First-principles data

Q: What does r2SCAN+rVV10 with HSE06 band edges give for a Cu(100) contact to Ca4Sb2O(001) (remark: this method failed a lab check: a barrier's change between two metals on one substrate)?
A: The Schottky barrier to the conduction band is 0.260 eV and the Schottky barrier to the valence band is 1.10 eV.

Task: estimate the r2SCAN+rVV10 result for CaO(100) covered by Cd(10-11) (remark: this method failed a lab check: work of separation).
Answer: work of separation 0.736 J/m2

Q: What does r2SCAN+rVV10 give for MgSe(100) covered by PbS(100)?
A: The work of separation is 0.383 J/m2, the shortest interfacial contact distance is 2.78 angstrom and the interface dipole potential step ΔV is -0.532 eV.

Q: What does r2SCAN+rVV10 with HSE06 band edges give for the BaAu2P4(111)/CuInSe2(103) heterointerface?
A: The ΔEv (film relative to the substrate) is 0.337 eV and the ΔEc (film relative to the substrate) is 0.362 eV.

Q: What does r2SCAN+rVV10 give for SrO2(001) covered by Ca3SnO(100)?
A: The work of separation is 0.729 J/m2, the shortest interfacial contact distance is 2.22 angstrom and the interface dipole potential step ΔV is 0.139 eV.

Task: estimate the r2SCAN with HSE06 band edges result for WZr on a-HfO2 (remark: a learned potential made the glass; doubtful).
Answer: Schottky barrier to the valence band 4.35 eV

Task: estimate the r2SCAN+rVV10 result for Sr2Si(001) covered by Cu3Au(100), lattice match 2.
Answer: shortest interfacial contact distance 2.44 angstrom and interface dipole potential step ΔV 2.40 eV

Q: What does r2SCAN+rVV10 give for CoAl(110) covered by LaGa2(10-11)?
A: The work of separation is 2.60 J/m2, the shortest interfacial contact distance is 2.33 angstrom and the contact potential difference Φ(film) − Φ(substrate) is -1.31 eV.

Task: estimate the r2SCAN+rVV10 result for AlAs(111)A covered by CoGa(111), lattice match 2 (remark: this method failed a lab check: work of separation).
Answer: work of separation 2.94 J/m2

Task: estimate the HSE06 + SOC result for the GaAs/In0.625Al0.25Ga0.125As0.3125P0.6875 heterojunction, (001) orientation, at the in-plane lattice constant of GaAs.
Answer: ΔEc (second layer relative to the first layer) 0.0925 eV, ΔEv (first layer relative to the second layer) 0.318 eV, calculated band gap Eg of the first layer 1.30 eV and calculated band gap Eg of the second layer 1.72 eV

Q: What does r2SCAN+rVV10 with HSE06 band edges give for a ScSb(100) contact to PtP2(100) (remark: this method failed a lab check: a barrier's change between two metals on one substrate)?
A: The Schottky barrier to the conduction band is 1.00 eV and the Schottky barrier to the valence band is 0.755 eV.

Task: estimate the r2SCAN+rVV10 result for Fm-3m Pt(100) on Cmc21 Ca3Ti2O7(100) (remark: this method failed a lab check: work of separation).
Answer: work of separation 1.55 J/m2

Task: estimate the r2SCAN meta-GGA result for FeZn in No. 123.
Answer: first-step mass gain due to Al uptake 2.5 %

Q: What does r2SCAN+rVV10 with HSE06 band edges give for the La2Hf2O7(110)/cubic ZnS(110) heterointerface?
A: The ΔEv (film relative to the substrate) is -1.37 eV and the ΔEc (film relative to the substrate) is 1.13 eV.

Task: estimate the r2SCAN+rVV10 with HSE06 band edges result for P63/mmc Ti2AlN(0001) on Fd-3m Ge(111) (remark: this method failed a lab check: a barrier's change between two metals on one substrate).
Answer: Schottky barrier to the conduction band 0.732 eV and Schottky barrier to the valence band -0.0611 eV

Task: estimate the r2SCAN meta-GGA result for a Dy/In2AsP(110) Schottky contact.
Answer: interfacial energy σ -3.84 J/m2